According to RPBE, TiRu4Al3 (space group I4/mmm) (remark: on (114)) has a RPBE electric double-layer capacitance of 20.9 μF/cm² and a PZC (RPBE) of -0.48 V.
At the RPBE level, BiPtSe (space group P213) (remark: on (100)) shows a RPBE electric double-layer capacitance of 15.0 μF/cm² and a PZC (RPBE) of -0.41 V.
According to RPBE, CuSnPSe (space group R3m) (remark: on (0001)) has a RPBE electric double-layer capacitance of 11.1 μF/cm² and a PZC (RPBE) of -0.42 V.
According to RPBE, Pd3S4 (space group Fd-3m) (remark: on (331)) has a RPBE electric double-layer capacitance of 13.5 μF/cm² and a PZC (RPBE) of 0.45 V.
According to RPBE, DyPd7Au4 (space group P-1) (remark: on (001)) has a RPBE electric double-layer capacitance of 13.8 μF/cm² and a PZC (RPBE) of 0.18 V.
According to RPBE, Ru4ZnP2 (space group Pnma) (remark: on (100)) has a RPBE electric double-layer capacitance of 13.9 μF/cm² and a PZC (RPBE) of -0.26 V.
According to RPBE, PtBiSb (space group P213) (remark: on (100)) has a RPBE electric double-layer capacitance of 15.5 μF/cm² and a PZC (RPBE) of -0.46 V.
At the RPBE level, PdAg2Se (space group Cmcm) (remark: on (010)) shows a RPBE electric double-layer capacitance of 9.3 μF/cm² and a PZC (RPBE) of -0.30 V.
At the RPBE level, HfPd4Au4 (space group I4/mmm) (remark: on (110)) shows a RPBE electric double-layer capacitance of 14.4 μF/cm² and a PZC (RPBE) of 0.00 V.
According to RPBE, Pt3Bi4Te2 (space group P31m) (remark: on (0001)) has a RPBE electric double-layer capacitance of 18.3 μF/cm² and a PZC (RPBE) of -0.78 V.
At the RPBE level, ZnSnBiAs (space group R3m) (remark: on (10−14)) shows a RPBE electric double-layer capacitance of 18.9 μF/cm² and a PZC (RPBE) of -0.39 V.
At the RPBE level, Pd3S2 (space group R32) (remark: on (10−14)) shows a RPBE electric double-layer capacitance of 13.2 μF/cm² and a PZC (RPBE) of 0.42 V.
At the RPBE level, Pd4GeSb (space group Pnma) (remark: on (001)) shows a RPBE electric double-layer capacitance of 15.4 μF/cm² and a PZC (RPBE) of -0.20 V.
At the RPBE level, CoNi3Si4 (space group P21/m) (remark: on (012)) shows a RPBE electric double-layer capacitance of 16.0 μF/cm² and a PZC (RPBE) of -0.12 V.
According to RPBE, Pd4B (space group C2/c) (remark: on (100)) has a RPBE electric double-layer capacitance of 16.7 μF/cm² and a PZC (RPBE) of 0.02 V.
According to RPBE, BiNiSe (space group P213) (remark: on (100)) has a RPBE electric double-layer capacitance of 15.5 μF/cm² and a PZC (RPBE) of -0.50 V.